formula; theory; remark; binding energy of the free neutral atom to the sheet (positive if bound) [eV]
intralayer Ru interstitial in free-standing monolayer 2H-WS₂; r2SCAN+rVV10; "the same atoms are lower as another defect; not checked against measurements"; 0.89
single F atom adsorbed on free-standing puckered SnSe monolayer; r2SCAN+rVV10; not checked against measurements; 3.41
an adatom of Sn on free-standing monolayer InSe; rev-vdW-DF2; not checked against measurements; 1.54
Al adatom on free-standing monolayer GaTe; r2SCAN+rVV10; "the same atoms are lower as another defect; not checked against measurements"; 1.09
an adatom of Sc on free-standing monolayer 2H-MoSe2; r2SCAN+rVV10; "the same atoms are lower as another defect; not checked against measurements"; 2.02